formula & space group & case & method & surface energy [J m⁻²] \\
\hline
MgIn$_{2}$ (010) surface & Cm & 10.0 Å slab & GGA-PBEsol & 0.58 \\